DFT results

Crystal & Space group & Method & Enthalpy of formation [eV per atom] \\
\hline
orthorhombic barium indate & - & r2SCAN+rVV10 & -2.38 \\
Al2Fe3Ge & P-3m1 & DFT (r2SCAN) & -0.06 \\
Ir3Y2Si5 & Ibam & DFT (LDA) & -1.05 \\
SmIrIn2 & Cmcm & r2SCAN+rVV10 & -0.67 \\